PET-OMat-S (machine-learned potential) gives BeSSe4Zn4 (R3m) a volume of 22 Å^3/atom.
r2SCAN gives Al3AsBi3In (R3m) a heat of formation of -0.1 eV atom⁻¹.
HISS predicts that Ru2VZn (Fm-3m) (at 10 GPa) has a volume of 13 Å^3/atom.
SCAN+rVV10 gives Mg4SO3 (Amm2) a volume of 14 Å^3/atom.